1. silicon–barium neutral-atom pair in isolation, lowest electronic state found, relative to the separate atoms: scalar-relativistic ωB97M-V (remark: not checked against measurements) interaction energy (0.25 Å apart) 8179.4 eV, interaction energy (0.3 Å apart) 5448.4 eV, interaction energy (0.35 Å apart) 3718.8 eV, interaction energy (0.4 Å apart) 2601.2 eV, interaction energy (0.45 Å apart) 1883.8 eV, interaction energy (0.5 Å apart) 1409.8 eV